Q: What does AFQMC on cohesion (against r2SCAN) give for rhombohedral barium zirconium borate (BaZr(BO3)2) (space group R-3)?
A: The auxiliary-field quantum Monte Carlo correction to the cohesive energy is -0.02 eV atom⁻¹.

Task: estimate the AFQMC on cohesion (against r2SCAN) result for tetragonal Be13C5N2 (space group P4/mmm).
Answer: auxiliary-field quantum Monte Carlo correction to the cohesive energy -0.24 eV atom⁻¹

Task: estimate the AFQMC on cohesion (against r2SCAN) result for orthorhombic ordered K0.5Li0.5O (space group Cmme).
Answer: auxiliary-field quantum Monte Carlo correction to the cohesive energy 0.01 eV atom⁻¹

Task: estimate the AFQMC on cohesion (against r2SCAN) result for monoclinic SrCd2Te2O7 (space group C2).
Answer: auxiliary-field quantum Monte Carlo correction to the cohesive energy -0.04 eV atom⁻¹

Q: What does AFQMC on cohesion (against r2SCAN) give for rhombohedral strontium hexafluorotitanate (SrTiF6) (space group R-3m)?
A: The auxiliary-field quantum Monte Carlo correction to the cohesive energy is -0.13 eV atom⁻¹.

Q: What does AFQMC on cohesion (against r2SCAN) give for orthorhombic BeCN2 (space group Pbcm)?
A: The auxiliary-field quantum Monte Carlo correction to the cohesive energy is -0.10 eV atom⁻¹.

Q: What does AFQMC on cohesion (against r2SCAN+rVV10) give for tetragonal Cd4TeSeS2 (space group I-42m)?
A: The auxiliary-field quantum Monte Carlo correction to the cohesive energy is -0.12 eV atom⁻¹.

Task: estimate the AFQMC on cohesion (against r2SCAN) result for zinc-blende beryllium sulfide.
Answer: auxiliary-field quantum Monte Carlo correction to the cohesive energy -0.02 eV atom⁻¹

Q: What does AFQMC on cohesion (against r2SCAN) give for NaAl(SeO4)2 (space group C2/m)?
A: The auxiliary-field quantum Monte Carlo correction to the cohesive energy is 0.00 eV atom⁻¹.

Q: What does AFQMC on cohesion (against r2SCAN) give for half-Heusler LiMgP (space group F-43m)?
A: The auxiliary-field quantum Monte Carlo correction to the cohesive energy is 0.02 eV atom⁻¹.

Task: estimate the AFQMC on cohesion (against r2SCAN) result for hexagonal AgCuAl2O4 (space group P-6m2).
Answer: auxiliary-field quantum Monte Carlo correction to the cohesive energy -0.08 eV atom⁻¹

Task: estimate the AFQMC on cohesion (against r2SCAN) result for monoclinic Ge2O(BO3)2 (space group C2).
Answer: auxiliary-field quantum Monte Carlo correction to the cohesive energy -0.01 eV atom⁻¹

Q: What does AFQMC on cohesion (against r2SCAN+rVV10) give for Li2BeGeO4 (space group Pc)?
A: The auxiliary-field quantum Monte Carlo correction to the cohesive energy is -0.07 eV atom⁻¹.

Q: What does AFQMC on cohesion (against r2SCAN) give for tetragonal Li3MgBe2P3 (space group I4mm)?
A: The auxiliary-field quantum Monte Carlo correction to the cohesive energy is 0.00 eV atom⁻¹.

Task: estimate the AFQMC on cohesion (against r2SCAN) result for tetragonal LiBeP (space group P4/nmm).
Answer: auxiliary-field quantum Monte Carlo correction to the cohesive energy -0.01 eV atom⁻¹

Task: estimate the AFQMC on cohesion (against r2SCAN) result for α-quartz SiO2 (space group P3221).
Answer: auxiliary-field quantum Monte Carlo correction to the cohesive energy 0.00 eV atom⁻¹

Q: What does AFQMC on cohesion (against r2SCAN) give for tetragonal Al2GeS (space group I-42d)?
A: The auxiliary-field quantum Monte Carlo correction to the cohesive energy is 0.07 eV atom⁻¹.

Q: What does AFQMC on cohesion (against r2SCAN) give for LiBe4P3 (space group R-3m)?
A: The auxiliary-field quantum Monte Carlo correction to the cohesive energy is -0.05 eV atom⁻¹.

Q: What does AFQMC on cohesion (against r2SCAN+rVV10) give for hexagonal BaAgAs (space group P63/mmc)?
A: The auxiliary-field quantum Monte Carlo correction to the cohesive energy is -0.36 eV atom⁻¹.

Task: estimate the AFQMC on cohesion (against r2SCAN) result for triclinic Li4MoO5 (space group P-1).
Answer: auxiliary-field quantum Monte Carlo correction to the cohesive energy 0.02 eV atom⁻¹

Q: What does AFQMC on cohesion (against r2SCAN) give for BaCuNbS4 (space group I-4)?
A: The auxiliary-field quantum Monte Carlo correction to the cohesive energy is 0.03 eV atom⁻¹.

Q: What does AFQMC on cohesion (against r2SCAN+rVV10) give for tetragonal Be4P2S (space group I-4m2)?
A: The auxiliary-field quantum Monte Carlo correction to the cohesive energy is -0.19 eV atom⁻¹.

Q: What does AFQMC on cohesion (against r2SCAN) give for β-B2O3 (space group Cmc21)?
A: The auxiliary-field quantum Monte Carlo correction to the cohesive energy is -0.06 eV atom⁻¹.

Task: estimate the AFQMC on cohesion (against r2SCAN) result for tetragonal ordered BeTe0.5Se0.5 (space group I-42d).
Answer: auxiliary-field quantum Monte Carlo correction to the cohesive energy 0.00 eV atom⁻¹